MoAl [Cmcm] | revTPSS | volume: 15 Å3/atom
Na2Ca2SbBi [P4mm] | HSE06 hybrid DFT | volume: 36 Å3/atom
Sr2CaFe3Si6 [C2/m] | r2SCAN meta-GGA | volume: 18 Å3/atom
Pt3In2Cu [P-3m1] | OFR2 | volume: 17 Å3/atom
Cd2Zn3Te5 [I-4m2] | r2SCAN meta-GGA | volume: 31 Å3/atom
HfCo2Cu [P4/mmm] | DFT (PBEsol) | volume: 12 Å3/atom
Ti2PdPtZn2In2 [P-4m2] | DFT-LDA | volume: 16 Å3/atom
TiSiC2 [R3m], +1% biaxial strain in the (0001) plane | DFT (PBEsol) | volume: 12 Å3/atom
Al2Se2Te [I4_1md] | r2SCAN meta-GGA | volume: 29 Å3/atom
Ti2AgCuAl2 [P-6m2] | DFT (PBEsol) | volume: 15 Å3/atom
HfPd2P2 [P-3m1] | r2SCAN meta-GGA | volume: 16 Å3/atom
Zr2AlN [R-3m] | SevenNet-0 (machine-learned potential) | volume: 17 Å3/atom